Calculated properties

crystal, symmetry, method, result
orthorhombic PZO, "Pba2, No. 32", r2SCAN meta-GGA, mean Bader charge (Pb) 1.37 e; mean Bader charge (Zr) 2.66 e; mean Bader charge (O) -1.34 e
monoclinic C14H12BClN2O2, "C2/m, No. 12", r2SCAN+rVV10, mean Bader charge (C) 0.11 e; mean Bader charge (H) 0.17 e; mean Bader charge (B) 2.30 e; mean Bader charge (O) -1.47 e; mean Bader charge (N) -1.32 e; mean Bader charge (Cl) -0.27 e
tetragonal Fr-In-Ga compound Fr3InGa8, "I-4m2, No. 119", r2SCAN meta-GGA, mean Bader charge (Fr) 0.68 e; mean Bader charge (In) -0.05 e; mean Bader charge (Ga) -0.25 e
tetragonal neodymium cobalt arsenide NdCo2As2, "I4/mmm, No. 139", r2SCAN meta-GGA, mean Bader charge (Nd) 1.56 e; mean Bader charge (Co) -0.03 e; mean Bader charge (As) -0.76 e
orthorhombic Ti-Cu-Al compound TiCu7Al5, "Imm2, No. 44", r2SCAN meta-GGA, mean Bader charge (Ti) 1.29 e; mean Bader charge (Cu) -0.95 e; mean Bader charge (Al) 1.08 e
monoclinic hafnium cobalt arsenide Hf2CoAs, "P21/m, No. 11", r2SCAN meta-GGA, mean Bader charge (Hf) 1.52 e; mean Bader charge (Co) -1.51 e; mean Bader charge (As) -1.53 e
orthorhombic Ca-Ag-In compound Ca3Ag9In2, "Immm, No. 71", r2SCAN meta-GGA, mean Bader charge (Ca) 1.44 e; mean Bader charge (Ag) -0.50 e; mean Bader charge (In) 0.09 e
Ba2ZnSn3, Pmm2, r2SCAN meta-GGA, mean Bader charge (Ba) 1.24 e; mean Bader charge (Zn) -0.24 e; mean Bader charge (Sn) -0.75 e
zircon-type ytterbium arsenate, -, r2SCAN meta-GGA, mean Bader charge (Yb) 2.28 e; mean Bader charge (As) 2.85 e; mean Bader charge (O) -1.28 e
hexagonal U-Pt-In compound UPtIn, "P-62m, No. 189", r2SCAN meta-GGA, mean Bader charge (U) 1.52 e; mean Bader charge (Pt) -1.68 e; mean Bader charge (In) 0.16 e
tetragonal europium platinum aluminum germanide EuPtAl2Ge, "I4mm, No. 107", r2SCAN meta-GGA, mean Bader charge (Eu) 1.37 e; mean Bader charge (Pt) -3.11 e; mean Bader charge (Al) 1.73 e; mean Bader charge (Ge) -1.72 e
tetragonal Sc-Mo-Al compound Sc4MoAl3, "I4/mmm, No. 139", r2SCAN meta-GGA, mean Bader charge (Sc) 1.35 e; mean Bader charge (Mo) -1.68 e; mean Bader charge (Al) -1.24 e
monoclinic C12H18N4, "P21/c, No. 14", r2SCAN+rVV10, mean Bader charge (C) 0.21 e; mean Bader charge (H) 0.05 e; mean Bader charge (N) -0.83 e
Ga3BN4, Cm, r2SCAN meta-GGA, mean Bader charge (Ga) 1.65 e; mean Bader charge (B) 2.13 e; mean Bader charge (N) -1.77 e
FeNi2Cu, I4/mmm, r2SCAN meta-GGA, mean Bader charge (Fe) 0.49 e; mean Bader charge (Ni) -0.20 e; mean Bader charge (Cu) -0.09 e
BaSrMgAsP, Cmc21, r2SCAN+rVV10, mean Bader charge (Ba) 1.25 e; mean Bader charge (Sr) 1.43 e; mean Bader charge (Mg) 1.55 e; mean Bader charge (As) -2.05 e; mean Bader charge (P) -2.19 e